Within r²SCAN, Sc₂HfPt₃Ge₃ [Amm2] is found to have a computed band gap with SOC of 0.00 eV.